Formula & System & Functional & Remark & Energy relative to 0.75 perovskite SrTiO3 + 0.25 perovskite BaZrO3 [meV per formula unit] \\
\hline
perovskite SrTiO$_{3}$/BaZrO$_{3}$ (111) superlattice & period of 3 + 1 cation planes, relaxed to zero stress & PBEsol & not checked against measurements & 106.6 \\